Simulation summary

Task: estimate the harmonic transition-state theory on optB88-vdW//rev-vdW-DF2 result for HCOOH* → HCO* + OH* on CH₃-precovered Ru(0001) (5.9 CH₃/nm²) (1.02 nm² cell) (remark: the same calculation in rev-vdW-DF2 missed its lab check on clean surfaces' barriers).
Answer: log10(k_f/s⁻¹) at 200 °C 10.0, log10(k_f/s⁻¹) at 300 °C 10.4 and log10(k_f/s⁻¹) at 400 °C 10.7

Task: estimate the harmonic transition-state theory on optB88-vdW//rev-vdW-DF2 result for the reaction Rh(CH2CHCHCH2)(Cp)* → Rh(CH2CHCHCH2)* + (Cp)* on Rh(111) precovered with 5.7 NH per nm² (1.57 nm² cell) (remark: the same calculation in rev-vdW-DF2 missed its lab check on clean surfaces' barriers; an adsorbate's ring lies on the surface, and has nearly left its metal; an adsorbed state may be short-lived; may be too fast, as any rise to the separated fragments isn't counted).
Answer: log10(k_f/s⁻¹) at 200 °C 12.2, log10(k_f/s⁻¹) at 300 °C 12.3 and log10(k_f/s⁻¹) at 400 °C 12.4

Q: What does harmonic transition-state theory on RPBE//rev-vdW-DF2 give for the reaction Ir(EtCp)(chd)* + H* → Ir(chd)* + EtCpH* on Ir(100) (EtCpH: 1-ethylcyclopentadiene, chd: 1,3-cyclohexadiene) (remark: an adsorbed state has a lower form, perhaps behind a barrier; only an estimate, as no saddle converged)?
A: The log10 of the forward rate constant in site⁻¹ s⁻¹ at 200 °C and unit coverages is 7.2, the log10 of the forward rate constant in site⁻¹ s⁻¹ at 300 °C and unit coverages is 8.0 and the log10 of the forward rate constant in site⁻¹ s⁻¹ at 400 °C and unit coverages is 8.5.

Task: estimate the harmonic transition-state theory on optB88-vdW//rev-vdW-DF2 result for the bond-breaking step CH₃N(CH)CH₃* → N(CH₃)₂* + CH* on the Al/Cu-terminated (101) slab of θ-CuAl₂ (remark: the same calculation in rev-vdW-DF2 missed its lab check on barriers).
Answer: log10(k_f/s⁻¹) at 200 °C 5.5, log10(k_f/s⁻¹) at 300 °C 7.0, log10(k_f/s⁻¹) at 400 °C 8.1 and log10 of the reverse rate coefficient in s⁻¹ per surface site at 300 °C, for unit coverages of the reacting species 0.4